DFT results

Formula; Space group; Method; Result
CsIr2P2; I4/mmm; r2SCAN meta-GGA; E_form -0.8 eV/atom
K2NiF4-type Cs2CdCl4; No. 139; a fit to the RPA's screening (on r²SCAN's bands); inverse screening length 1.23 Å⁻¹